Simulation summary

Formula & Symmetry & System & Functional & Distance from selenium to the furthest atom in its first coordination sphere [Å] & out-of-plane strain normal to (001) [%] \\
\hline
In8Te3Se3S2 & Pm & +2% biaxial strain in the (001) plane & r²SCAN+D3(BJ) & 2.711 & -1.629 \\